According to HSE06 hybrid DFT, the (311) surface of L12 Rh₃Nb (film thickness 7.0 Å) (remark: doubtful: it includes the strain energy of another functional's geometry) has an E_surf of 2.96 J/m^2.

According to mBEEF, a thin film exposing the (110) face of CuAuLa₂ (ca. 8 Å thick, in the ordered crystal's own setting) has a mean density of states in a window of roughly ±0.2 eV centred on EF of 0.911 states/eV per atom.